Calculated properties

Compound	Symmetry	Functional	ΔH_f [eV atom⁻¹]
PrSmCl3	C2/m	r2SCAN+rVV10	-2.24